Calculated properties

With DFT-r2SCAN, we obtain for a neutral vacant Se site (Va_Se) in CuPdAsSe₂ in Cmc2₁ a change in net spin moment caused by a single vacancy of 0.00 Bohr magnetons.
With r2SCAN+U, we obtain for a neutral W vacancy in ZrWO4 in I41/amd a change in net spin moment caused by a single vacancy of -6 Bohr magnetons.
With DFT-r2SCAN, we obtain for a neutral vacant O site (Va_O) in BaSrTa₂O₇ in Immm a change in net spin moment caused by a single vacancy of 0.00 Bohr magnetons.
With DFT-HSE06, we obtain for a neutral O vacancy in NdGa3(BO3)4 in R32 (remark: 4f moments left out) a change in net spin moment caused by a single vacancy of 0.00 Bohr magnetons.